Within PBE, SnPbSi (No. 6) is found to have a mean distance d<sub>avg</sub> of the 4 nearest atoms from the Pb site of 2.877 angstrom.

Within PET-OMat-S (machine-learned potential), CaLiBi (P4/nmm) is found to have a Hill shear modulus of 23.02 GPa, a polycrystalline Young's modulus (Hill) of 55.38 GPa, an elastic stiffness coefficient c<sub>11</sub> of 69.23 GPa, an elastic stiffness coefficient c<sub>12</sub> of 10.99 GPa, an elastic stiffness coefficient c<sub>13</sub> of 19.77 GPa and an elastic stiffness coefficient c<sub>33</sub> of 43.46 GPa.

In<sub>3</sub>As<sub>2</sub>Sb (No. 119) was studied in PBEsol, where its bulk modulus K equals 51 GPa.

Within PBE, HfGeSiS<sub>6</sub> (No. 3) is found to have a volume of 32.7 A^3/atom.

Within PET-MAD-S 1.6 (machine-learned potential), TaVO<sub>5</sub> (No. 11) (ε<sub>biax</sub> = +1.2% in the (001) plane) is found to have a strain energy of 2.166 meV per atom and a mean in-plane stress (negative in compression) of 2.170 GPa.

Within PBEsol, Ga<sub>2</sub>Al<sub>3</sub>N<sub>2</sub>As<sub>3</sub> (No. 8) (remark: doubtful: it includes the strain energy of another functional's geometry) is found to have a formation enthalpy of -0.43 eV per atom.

bismuth arsenate (No. 14) was studied in PBE+D3(BJ), where its computed energy band gap equals 3.33 eV.

ordered Cd<sub>0.25</sub>Hg<sub>0.25</sub>Zn<sub>0.5</sub>Te (No. 82) was studied in PBE+D3(BJ), where its computed lowest direct bandgap equals 0.566 eV.

zinc blende aluminum nitride (ε<sub>biax</sub> = -1% in the (111) plane) was studied in GLLB-SC, where its direction-averaged hole mass m<sub>h</sub> (harmonic mean) equals 0.612 m₀.

SnSi<sub>5</sub>C<sub>6</sub> (No. 156) (uniaxial strain ε = +1.5% along [11-20]) was studied in LDA, where its electron band mass equals 0.41 m₀.

Within PBE, ordered Si<sub>0.5</sub>Ge<sub>2.5</sub>N<sub>4</sub> (No. 6) is found to have a volume of 12.4 A^3/atom.

beta-tin germanium (No. 141) was studied in PBEsol, where its frequency of the lowest Γ-point optical mode (negative values denote imaginary frequencies) equals 74.58 1/cm.